Calculated properties

[r²SCAN] RhScGe (Pnma, #62): density = 7.34 g/cm³, energy above competing phases = -61 meV/atom, cohesive energy = 5.50 eV/atom, states at Fermi level = 0.34 per eV per atom
[GGA-PBEsol] SrLa2Si2S2 (R-3m), (01-18) surface: work function = 3.21 eV
[r²SCANh] Cs2RbHf3Ge3SbO16 (Cmc21): density = 4.53 g/cm³, energy above competing phases = 23 meV/atom
[an independent-particle absorption spectrum (r²SCAN, shifted to HSE06+D3's gap)] Bi2CaNa4 (I-42d, #122): calculated height of the onset of absorption above the band gap = 0.15 eV
[DFT-LDA] ZnPd2 (I4/mmm, #139): shear modulus = 68 GPa, Young's modulus = 182 GPa
[HSE] Ga3La2KGe5As4O2 (P2/m, #10): calculated least direct gap = 0.61 eV, density = 5.23 g/cm³, energy above competing phases = 1 meV/atom
[r²SCAN] ScDyS3(100) (Pnma, #62): surface energy = 0.86 J/m2
[r²SCAN+rVV10] Ti2BiAgO6(10-11) (R3, #146): surface energy = 1.07 J/m2
[GGA-PBEsol] Bi2InAuPt3Te (P3m1, #156): density = 13.47 g/cm³, energy above competing phases = 70 meV/atom, states at Fermi level = 0.48 per eV per atom
[r²SCAN with the gap of HSE06, with independent particles] Sn3Ga6Be2B2O20 (P-1, #2): highest principal long-wave refractive index = 1.86, energy of the single oscillator that stands for its dispersion = 11.2 eV
[r²SCAN] ordoñezite (ZnSb2O6), (201) slab: surface energy = 1.41 J/m2
[r²SCAN] K3Na3CaMn12Ga4As12Te4 (P-3m1): calculated least direct gap = 0.17 eV
[strained cells' stresses (r²SCAN)] HgAs2 (P41212), temperature: 600, bands: hse06, carriers: electrons, doping: 19: longitudinal modulus, as AMSET was given it = 77 GPa
[ensemble Monte Carlo (on r²SCAN's valleys corrected by HSE06)] Cd3Li2GeTe3Se3 (P1, #1), bands: hse06, direction: fastest, kelvin: 300, field: 100, length: 50: maximum drift velocity of electrons = 0.94 10⁷ cm/s, field at which electrons reach 90% of their maximum velocity = 60 kV/cm, fall of the electrons' velocity between the field of its maximum and twice that field = 16 %, drift velocity of electrons at 100 kV/cm = 0.93 10⁷ cm/s, mean energy of electrons at 100 kV/cm = 0.227 eV, mean velocity of electrons over their first 50 nm at 100 kV/cm = 1.12 10⁷ cm/s
[AMSET without the carriers' screening of phonons (r²SCAN's bands fitted to HSE06's, with spin-orbit coupling)] HfCuRbS3 (Cmcm, #63), temperature: 900, bands: hse06, carriers: electrons, doping: 19: mobility of electrons at 900 K by AMSET = 3 cm²/(V s), mobility of electrons at 900 K by AMSET along the second-best axis = 0.0 cm²/(V s), share of polar phonons in the pure crystal's scattering of electrons at 900 K = 98 %, rate at which polar phonons scatter electrons in the pure crystal at 900 K = 848.8 per ps, mobility with 10¹⁹ electrons per cm³ at 900 K by AMSET = 3 cm²/(V s), conductivity with 10¹⁹ electrons per cm³ at 900 K by AMSET = 4 S/cm
[r²SCAN] Al4Zn7Ag (P-3m1, #164): density = 6.12 g/cm³, energy above competing phases = 31 meV/atom, cohesive energy = 2.28 eV/atom, states at Fermi level = 0.27 per eV per atom
[r²SCAN] Ag5Ti2B2 (Pmmn, #59): shear modulus = 57 GPa, Young's modulus = 147 GPa
[r²SCAN] Ru2LaSi2 (I4/mmm, #139): energy of formation = -0.94 eV/atom
[r²SCAN] AlGaLi2Si2 (P-4m2, #115): density = 2.71 g/cm³, energy above competing phases = 11 meV/atom, cohesive energy = 3.40 eV/atom
[full matrix elements in PBEsol, on HSE06's bands] WSeS (P-3m1, #164): hole mobility from full matrix elements = 360 cm²/(V s)
[r²SCAN] Zr5Al2AsN (C2/c), spin-orbit: if heavy: resistivity at 300 K of a square wire 8 nm wide in r2SCAN, with any correction for spin-orbit coupling = 99.5 μΩ cm
[r²SCAN] Rb3TaO3(O2) (P21/c), (010) surface: surface energy = 0.25 J/m2
[r²SCAN] Ag5Ti2C (P-3m1, #164), spin-orbit: if heavy: phonon-limited resistivity at 300 K along the best direction = 12.49 μΩ cm, ratio of the highest to the lowest resistivity by direction = 3.90, phonon-limited resistivity at 77 K by Ziman's formula in r2SCAN, with any correction for spin-orbit coupling = 2.39 μΩ cm, rise of the phonon-limited resistivity with temperature at 300 K in r2SCAN, with any correction for spin-orbit coupling = 0.395 % per K, Drude lifetime of the electrons at 300 K in r2SCAN, with any correction for spin-orbit coupling = 16.8 fs, plasma energy in r2SCAN, with any correction for spin-orbit coupling = 4.19 eV
[r²SCAN] Mg5Sc2N (R-3m, #166): density = 2.30 g/cm³, energy above competing phases = 35 meV/atom, cohesive energy = 3.20 eV/atom, states at Fermi level = 0.63 per eV per atom
[r²SCAN] Ba4CaTiNb2O12 (Fd-3m): net moment = 0.00 μB/atom
[r²SCAN+rVV10] In2CaSe2 (R-3m, #166): energy of formation = -1.12 eV/atom
[r²SCAN] Al7ScAs (P4/nmm, #129): volume = 16.8 Å³/atom
[r²SCAN+rVV10] ZnB4N4 (P-3m1, #164): width of the clear window above the lowest plasmon = 0.91 eV, width of the hyperbolic range of photon energy = 1.07 eV, chroma C* = 15, lightness L* = 45, redness a* = -5, yellowness b* = -15
[r²SCAN] ScSbO4 (I41md), temperature: 300: lattice thermal conductivity along c at 300 K by the Boltzmann equation in r2SCAN = 22.09 W/(m K)
[r²SCAN] Ni2MgY (Fm-3m, #225): volume = 16.6 Å³/atom
[r²SCAN] Sm2O3 (Ia-3, #206): energy of formation = -3.73 eV/atom; vs lab value: formation enthalpy = -3.7879 eV/atom (cubic C-type, 298.15 K)
[r²SCAN] AlTiFe2 (Fm-3m, #225): volume = 12.1 Å³/atom